A slab cut parallel to the (100) plane of IrO2 (about 11 Å thick) was studied in GGA-PBE, where its lattice constant a equals 3.180 Å, its lattice constant b equals 4.529 Å, its mean distance to the nearest neighbour equals 1.968 Å and its height between the outermost atoms equals 11.01 Å.